First-principles data

A (0001)-oriented surface of hexagonal Na3Sb (film 9.5 angstroms in thickness) was studied in HSE06, where its EA equals 2.03 eV. Measurements on Na3Sb (P63/mmc) find an electron affinity of 2.1 eV.
A (010)-oriented surface of SiO2 (space group No. 33) (film 10.6 angstroms in thickness) was studied in SevenNet-l3i5+D3(BJ) (machine-learned potential), where its surface formation energy equals 2.04 J m⁻². Measurements on SiO2 (amorphous) find a mean surface energy of 0.27 J/m² (surface enthalpy).
N substituting for O (site 3 of 6) in MgZn2O3 (space group Cm) (1 in 18) was studied in PBE, where its total magnetization of the cell equals 0.999 μ_B and its largest local spin magnetic moment μ_spin equals 0.413 μ_B.
A tellurium-for-bismuth substitution (Te_Bi) (site 3 of 4) in Bi4I3Br (space group No. 8) (1 of 12 replaced) was studied in BLYP+D3 (remark: doubtful: it includes the strain energy of another functional's geometry), where its substitution energy E_sub equals 1.06 eV.